{"formula": "(10-14) facet of NiCl2", "case": "top Ni atom (originally bonded to 5 Cl) carrying 2 N2H4, 1.44 nm² supercell", "xc": "r²SCAN+rVV10", "Bader charge of the Ni atom [e]": 1.14, "total Bader charge of the ligands [e]": 0.35, "outward displacement of the Ni atom [Å]": 0.37, "length of the Ni atom's shortest bond to the surface [Å]": 2.38, "number of the Ni atom's remaining bonds to the surface": 4}
{"formula": "Al3N4Y", "sg": "Cm, No. 8", "case": "Ni at the Al position, ordered compound, not a random alloy, Wyckoff site 2a, 4 × N at d_avg = 1.96 Å", "xc": "r2SCAN", "Bader charge of the Ni atom (defect charge +3) [e]": 0.71, "Bader charge of the Ni atom (defect charge 0) [e]": 1.10, "Bader charge of the Ni atom (defect charge -1) [e]": 0.91, "Bader charge of the Ni atom (defect charge -2) [e]": 0.44}
{"formula": "zinc-blende BP", "sg": "F-43m", "case": "Ni on B's site", "xc": "r2SCAN", "Bader charge of the Ni atom (defect charge +1) [e]": 0.08, "Bader charge of the Ni atom (defect charge 0) [e]": 0.04, "Bader charge of the Ni atom (defect charge -2) [e]": -0.09}
{"formula": "c-boron nitride", "case": "Ni interstitial defect", "xc": "r2SCAN", "Bader charge of the Ni atom (defect charge +2) [e]": 0.83, "Bader charge of the Ni atom (defect charge +1) [e]": 0.32, "Bader charge of the Ni atom (defect charge 0) [e]": 0.21, "Bader charge of the Ni atom (defect charge -2) [e]": 0.14}
{"formula": "wurtzite beryllia", "case": "Ni at the Be position", "xc": "r2SCAN", "Bader charge of the Ni atom (defect charge +2) [e]": 1.54, "Bader charge of the Ni atom (defect charge +1) [e]": 1.50, "Bader charge of the Ni atom (defect charge 0) [e]": 1.24, "Bader charge of the Ni atom (defect charge -1) [e]": 0.68, "Bader charge of the Ni atom (defect charge -2) [e]": 0.02}
{"formula": "boron carbide", "sg": "Cm, No. 8", "case": "Ni interstitial defect", "xc": "r2SCAN", "Bader charge of the Ni atom (defect charge +2) [e]": 0.57, "Bader charge of the Ni atom (defect charge +1) [e]": 0.36, "Bader charge of the Ni atom (defect charge 0) [e]": 0.19, "Bader charge of the Ni atom (defect charge -2) [e]": 0.27}
{"formula": "Ni adatom on free-standing monolayer GaS", "xc": "HSE06", "remark": "such sites, shapes and spins missed their lab check", "Bader charge of the Ni atom (charge -2) [e]": 0.10}
{"formula": "4H-SiC", "sg": "P63mc", "case": "interstitial Ni", "xc": "r2SCAN", "Bader charge of the Ni atom (defect charge +2) [e]": 0.52, "Bader charge of the Ni atom (defect charge +1) [e]": 0.13, "Bader charge of the Ni atom (defect charge 0) [e]": -0.08}
{"formula": "bare NiO(100)", "case": "top Ni atom (originally bonded to 5 O) carrying 2 Cl and 2 NMe3 (the surface has 2 H on its O atoms), 1.38 nm² cell", "xc": "r²SCAN+rVV10", "Bader charge of the Ni atom [e]": 1.12, "total Bader charge of the ligands [e]": -1.11, "outward displacement of the Ni atom [Å]": 2.43, "length of the Ni atom's shortest bond to the surface [Å]": 2.05, "number of the Ni atom's remaining bonds to the surface": 1}
{"formula": "monoclinic zirconium dioxide", "sg": "P2_1/c, No. 14", "case": "Ni at the Zr position", "xc": "r2SCAN", "Bader charge of the Ni atom (defect charge +2) [e]": 1.59, "Bader charge of the Ni atom (defect charge 0) [e]": 1.56, "Bader charge of the Ni atom (defect charge -1) [e]": 1.47, "Bader charge of the Ni atom (defect charge -2) [e]": 1.33, "Bader charge of the Ni atom (defect charge -3) [e]": 0.83}
{"formula": "2H-tungsten diselenide", "sg": "P6_3/mmc, No. 194", "case": "Ni at the W position", "xc": "r²SCAN+rVV10", "remark": "this charge state isn't settled", "Bader charge of the Ni atom (defect charge 0) [e]": 0.38, "Bader charge of the Ni atom (defect charge -2) [e]": 0.36}